Computed values

At the EAM (force field) level, Fe$_{3}$CoPt$_{2}$ (P2/m, monoclinic) shows a volume of 12.2 Å³/atom.